Computed values

Task: estimate the PBEsol result for Cs2KRbS6 (Cm).
Answer: effective mass of electrons 0.68 m0

Q: What does PBE give for A15 Nb3Pb (remark: doubtful)?
A: The density of states within about 0.4 eV of the Fermi energy is 1.070 states/eV per atom.

Task: estimate the PBEsol result for a (110)-oriented slab of aluminium phosphide (AlP) (thickness ≈ 10 Å).
Answer: ionization potential 5.71 eV

Task: estimate the PBEsol result for ordered Si1.5Ge0.5C (C2).
Answer: unit-cell edge length a 10.43 Å, b 4.723 Å, lattice parameter c 6.772 Å and interaxial angle β in the conventional cell 107.5 degrees

Q: What does r2SCAN give for the (100) surface of thorium diantimonide (ThSb2) (P4/nmm) (thickness t = 10.9 Å)?
A: The mean nearest-neighbour (NN) spacing is 3.115 Å, the geometric slab thickness excluding atomic radii is 8.889 Å and the smallest interatomic separation is 3.047 Å.

Task: estimate the PBE result for ZrPtGe2 (Pmn21).
Answer: density of states within about 0.2 eV of the Fermi energy 0.391 states/eV per atom

Q: What does HSE06 give for the (10-10) surface of Cu2InAlO4 (P-3m1) (thickness t = 13.3 Å)?
A: The ionization potential is 5.63 eV.

Task: estimate the PBE+D3(BJ) result for an atomically thin sheet of ordered InSe0.5S0.5 (P3m1) (N = 3 layers).
Answer: calculated energy band gap 0.94 eV